Q: What does r²SCAN give for an O atom (bonded to 1 Ga and 3 Zn; 3.06 Å from the defect) at an O vacancy (charge 0; the missing O was bonded to 2 In and 1 Zn; nearest metals Zn at 1.6 Å, In at 1.9 Å, In at 1.9 Å, Ga at 3.3 Å and Zn at 3.6 Å) in amorphous InGaZnO₄ generated with a cooling rate of 3 K/ps (remark: such values missed their lab check; a learned potential made the glass)?
A: The ¹⁷O C_Q is -2.82 MHz and the EFG asymmetry parameter η is 0.78.